First-principles data

[DD-r2SCAN] InGaZnO4 (IGZO) (space group P2/m, #10), V_Ga–V_O, ordered cation arrangement, O site bonded to 2 Ga and 2 Zn at 1.99 Å on average, net magnetization 1 μB (q = 0), 0 μB (q = -1) (remark: from an extrapolated curve; such barriers missed their lab check, and real ones can be far lower): classical activation energy for hole capture at charge -1, from the CC diagram = 0.23 eV
[HSE] monoclinic hafnium dioxide (space group P2_1/c, #14), N_O–H_i, on O bonded to 3 Hf at 2.08 Å on average, magnetization 1 μB per cell at charge +3 and 0 μB per cell at charge +2, not the lowest-energy form at charge +2 (remark: one charge is never the lowest (negative U); it has rearranged away from the named sites; the pair isn't bound at some charges; the host also self-traps holes; from an extrapolated curve; such barriers missed their lab check, and real ones can be far lower): classical activation energy for hole capture at charge +2, from the CC diagram = 0.01 eV
[r²SCAN] β-silicon nitride, point defect Hf_Si, net spin moment: 0 μB for charge 0, 1 μB for charge -1 (remark: such barriers missed their lab check, and real ones can be far lower): classical electron-capture energy barrier from the crossing of the configuration-coordinate curves, initial charge 0 = 0.00 eV, Eb (Marcus), electron capture, q = 0 = 0.00 eV, classical activation energy for hole capture at charge -1, from the CC diagram = 1.95 eV, ΔEb for h⁺ capture (Marcus), initial charge state -1 = 2.40 eV
[HSE] wurtzite gallium(III) nitride, Sc_Ga–V_N, net spin moment: 0 μB for charge +1, 1 μB for charge 0 (remark: such barriers missed their lab check, and real ones can be far lower): classical electron-capture energy barrier from the crossing of the configuration-coordinate curves, initial charge +1 = 0.00 eV, Eb (Marcus), electron capture, q = +1 = 0.00 eV, classical activation energy for hole capture at charge 0, from the CC diagram = 1.82 eV, ΔEb for h⁺ capture (Marcus), initial charge state 0 = 1.61 eV
[HISS] 4H-silicon carbide (space group P6_3mc, #186), point defect Si_i, net spin moment: 1 μB for charge +1, 0 μB for charge 0 (remark: a lower state was found; one charge is never the lowest (negative U); from an extrapolated curve; such barriers missed their lab check, and real ones can be far lower): classical activation energy for hole capture at charge 0, from the CC diagram = 1.70 eV
[DD-r2SCAN] silicon-I, Pt_Si–H_i, net spin moment: 1 μB for charge 0, 0 μB for charge -1 (remark: the spin is unsure; from an extrapolated curve; such barriers missed their lab check, and real ones can be far lower): classical activation energy for hole capture at charge -1, from the CC diagram = 0.89 eV
[DD-r2SCAN] beta-gallia, V_O–H_i, on O bonded to 3 Ga at 1.91 Å on average, magnetization 1 μB per cell at charge +2 and 0 μB per cell at charge +1, not the lowest-energy form at charge +2 (remark: one charge is never the lowest (negative U); the pair isn't bound at some charges; such barriers missed their lab check, and real ones can be far lower): classical electron-capture energy barrier from the crossing of the configuration-coordinate curves, initial charge +2 = 1.49 eV
[HISS] α-quartz silicon dioxide, point defect Pt_Si, spin magnetic moments of 1 and 0 μB in charge states -1 and -2, respectively, metastable in charge state -2 (remark: such barriers missed their lab check, and real ones can be far lower): classical electron-capture energy barrier from the crossing of the configuration-coordinate curves, initial charge -1 = 0.62 eV, Eb (Marcus), electron capture, q = -1 = 0.64 eV
[DD-r2SCAN] alpha-germanium, point defect Cu_Ge, net spin moment: 1 μB for charge 0, 2 μB for charge -1 (remark: the spin is unsure; depends on the cell's size; from an extrapolated curve; such barriers missed their lab check, and real ones can be far lower): classical electron-capture energy barrier from the crossing of the configuration-coordinate curves, initial charge 0 = 1.53 eV, classical activation energy for hole capture at charge -1, from the CC diagram = 0.30 eV
[DD-r2SCAN] ordered Hf0.5Zr0.5O2 (space group Pc, #7), point defect V_Zr, spin magnetic moments of 1 and 0 μB in charge states -3 and -4, respectively, metastable in charge state -4 (remark: one charge is never the lowest (negative U); the host also self-traps holes; from an extrapolated curve; such barriers missed their lab check, and real ones can be far lower): classical activation energy for hole capture at charge -4, from the CC diagram = 0.13 eV
[DD-r2SCAN] monoclinic zirconium oxide, point defect F_i, spin magnetic moments of 1 and 0 μB in charge states 0 and -1, respectively, metastable in charge state -1 (remark: such barriers missed their lab check, and real ones can be far lower): classical electron-capture energy barrier from the crossing of the configuration-coordinate curves, initial charge 0 = 0.52 eV, Eb (Marcus), electron capture, q = 0 = 0.67 eV
[r²SCAN] sapphire (aluminium oxide), point defect Br_O, net spin moment: 0 μB for charge +5, 1 μB for charge +4 (remark: it has rearranged away from the named sites; one charge is never the lowest (negative U); an unsure charge correction; such barriers missed their lab check, and real ones can be far lower): classical activation energy for hole capture at charge +4, from the CC diagram = 0.39 eV, ΔEb for h⁺ capture (Marcus), initial charge state +4 = 0.35 eV